First-principles data

formula & space group & system & functional & remark & result \\
\hline
GaAlSb2 & P-4m2 & Ir on Ga's site, an ordered alloy & DD-RSH-CAM & - & lowest stable charge -1 e \\
α-quartz silicon dioxide & - & $\mathrm{Zr_{Si}}$-$\mathrm{F_{O}}$ pair, charge 0, spin 1/2, about C1 symmetry, nucleus: Zr with 3 O at 1.92 to 1.95 Å and 1 F at 2.24 Å, part of the defect and with the most spin & DD-PBE0 on HSE06 geometries & not checked against measurements; this charge is never the stable one; the sign means little, as η is near 1 & quadrupole coupling eQVzz/h of ⁹¹Zr -43.4 MHz \\
amorphous In-Ga-Zn oxide (In:Ga:Zn = 3:2:1) & - & O atom (bonded to 3 In and 1 Ga; 3.18 Å from the defect) at an O vacancy (charge 0; the missing O was bonded to 1 In, 1 Ga and 2 Zn; nearest metals In at 1.7 Å, Zn at 1.9 Å, Zn at 2.2 Å, Ga at 2.6 Å and In at 3.6 Å) & LAK on r2SCAN geometries & such values missed their lab check; a learned potential made the glass; includes a lasting rearrangement of the glass & quadrupole coupling C_Q of ¹⁷O 2.89 MHz \\
HfZrO4 & Pc & Al on Zr's site next to La on Hf's site, polar orthorhombic phase, Hf and Zr in alternate (001) planes, charge -1, spin 1/2, about C1 symmetry, nucleus: Hf with 7 O at 2.05 to 2.27 Å, 2.11 Å from the atom with the most spin & DD-PBE0 on HSE06 geometries & this charge is never the stable one; the isotropic part lacks core polarization & isotropic ¹⁷⁷Hf hyperfine coupling a -22.2 MHz; axial ¹⁷⁷Hf hyperfine coupling b (A∥ = a + 2b) 0.44 MHz \\